cleavage of the Ge-N bond by aqueous F⁻ in the GeF₃-NH₂ cluster model of an oxidized Ge nitride surface, associative attack at 1 molar etchant, with 3 more water molecules included explicitly by DLPNO-CCSD(T)/CBS//B3LYP-D4 plus ωB97M-V/SMD solvation (remark: this method missed its lab check) -> ΔG of the reactant complex vs. separated reactants (25 °C) 25.6 kJ/mol, Gibbs energy change from the separated reactants to the first intermediate (adduct) at 25 °C 2.4 kJ/mol, free energy of the second transition state (2 hydrogen transfers) with respect to the isolated reactants at 25 °C 24.2 kJ/mol, ΔG(IM2) relative to isolated reactants (adduct, T = 25 °C) -23.3 kJ/mol, ΔG‡ of TS3 (step with 2 H transfers) with respect to the separated reactants at 25 °C -5.5 kJ/mol, relative free energy ΔG of the adduct INT3 at 25 °C with the separated reactants as reference -33.6 kJ/mol
Hf–N bond cleavage in Hf(OH)₃-NH₂ (a cluster model of an oxidized hafnium nitride surface) by HCl in aqueous solution, pathway with the new ligand coordinating to the metal first, 3 additional explicit waters, preformed etchant complex at 1 mol/L by r²SCAN-D4/SMD//B3LYP-D4 (remark: this method missed its lab check; includes the metal's uptake of water; the metal may hold too few waters) -> ΔG of the reactant complex vs. separated reactants (25 °C) -153.7 kJ/mol, ΔG‡(TS1) vs. separated reactants (Hf–Cl formation, 25 °C) -112.5 kJ/mol, free energy at 25 °C of the intermediate with the bond unbroken and a new non-aqua ligand on the metal centre, relative to the isolated reactants -149.6 kJ/mol, relative Gibbs energy of TS2 (Hf-N cleavage and H transfer, 25 °C, separated reactants = 0) -93.6 kJ/mol, relative free energy of the product complex (PC) at 25 °C, with the sum of the isolated reactants set to zero -151.0 kJ/mol
aqueous-phase reaction of HF₂⁻ with SiH(SiH₃)₂-SiH₃ (Si cluster model) that breaks the Si-Si bond, no additional explicit H2O molecules, 1 mol/L etchant, direct route without an adduct by ωB97M-V/C-PCM//B3LYP-D4 (remark: this method missed its lab check; with so few waters the separated reactants lie too high, so the etchant seems too reactive) -> ΔG of the reactant complex vs. separated reactants (25 °C) 25.0 kJ/mol, G(TS1) − G(separated reactants) for Si-F formation and Si-Si cleavage at 25 °C 84.3 kJ/mol, G_rel of the intermediate after bond scission and attachment of a new group to the center (25 °C, reference: separated reactants) 80.3 kJ/mol, Gibbs free energy change from the isolated reactants to the second transition state (hydrogen transfer) at 25 °C 80.6 kJ/mol, relative free energy of the product complex (PC) at 25 °C, with the sum of the isolated reactants set to zero -65.0 kJ/mol
Si-O bond cleavage of cluster Si(C₆H₅)(OH)₂-OSiH₃ (modelling a low-k film or a silane monolayer) by aqueous H₃PO₄, associative attack at 1 molar etchant, with 3 more water molecules included explicitly by LC-ωPBE-D3(BJ)/SMD//B3LYP-D4 (remark: this method missed its lab check) -> ΔG of the reactant complex vs. separated reactants (25 °C) 14.6 kJ/mol, Gibbs energy change from the separated reactants to the first intermediate (adduct) at 25 °C 51.0 kJ/mol, Gibbs free energy change from the isolated reactants to the second transition state (hydrogen transfer) at 25 °C 60.0 kJ/mol, ΔG(IM2) relative to isolated reactants (adduct, T = 25 °C) 55.6 kJ/mol, Gibbs free energy of TS3 (Si-O bond cleavage) relative to the separated reactants at 25 °C 64.2 kJ/mol, relative free energy of the product complex (PC) at 25 °C, with the sum of the isolated reactants set to zero 19.0 kJ/mol
aqueous cleavage of the Si-Sb bond of SiH2(OH)-SbH2 (a cluster model of antimony-doped silicon) by water (helped by NH3), associative attack at 1 molar etchant, with 3 more water molecules included explicitly by r²SCAN-D4/SMD//B3LYP-D4 (remark: this method missed its lab check) -> ΔG of the reactant complex vs. separated reactants (25 °C) 3.8 kJ/mol, first transition-state free energy with respect to infinitely separated reactants (silicon–oxygen bond formation and hydrogen transfer, 25 °C) 41.0 kJ/mol, Gibbs energy change from the separated reactants to the first intermediate (adduct) at 25 °C 38.0 kJ/mol, ΔG(isolated reactants → transition state 2) for cleavage of the Si–Sb bond at 25 °C 45.5 kJ/mol, ΔG of the second intermediate vs. separated reactants (bond broken, new group bound to the center, 25 °C) -14.2 kJ/mol, ΔG(separated reactants → H-transfer TS3) at 25 °C -0.8 kJ/mol